Calculated properties

At the TASK level, Ge₆As₄SbP (Cm, monoclinic) shows a hole effective mass mh* harmonically averaged over directions of 0.311 m₀. According to PET-MAD-S 1.6 (machine-learned potential), substitutional Sr on the Ba site (SrBa) in Li₂BaCaP₂ (P3̄m1, trigonal) (on 1 of 4 sublattice sites) has a ΔE_sub of 0.01 eV.